First-principles data

interstitial H near the interface of amorphous SiO2 on amorphous InGaZnO4, 1.9 Å into the amorphous InGaZnO4 from interface 2, bonded to 1 O at charge +1, bonded to 1 O at charge -1 by TASK (remark: one site in one model; a metastable level in HSE06; the H stays a proton, with its electrons on the stack's own atoms; the same calculation in HSE06 missed its lab check) -> (0/-1) charge transition level above the VBM of amorphous InGaZnO₄ 1.45 eV
an O vacancy near the interface of amorphous Al2O3 on amorphous InGaZnO4, 2.4 Å into the amorphous InGaZnO4 from interface 1 by HISS (remark: one site in one model; the glass itself may hold the carrier; a nearby site is lower; a lower state of another sort isn't counted; a lower structure may be missing; the same calculation in HSE06 missed its lab check) -> (+2/0) charge transition level above the VBM of amorphous InGaZnO₄ 3.25 eV